Computed values

formula & symmetry & method & result \\
\hline
Mg5AuGa2 & Pbam & r2SCAN & N(E$_{F}$) with SOC 0.31 per eV per atom \\
AuP$_{2}$ & C2/c, #15 & r2SCAN & P–P nearest-neighbor distance 2.21 angstrom; distance between the nearest gold and phosphorus atoms 2.47 angstrom \\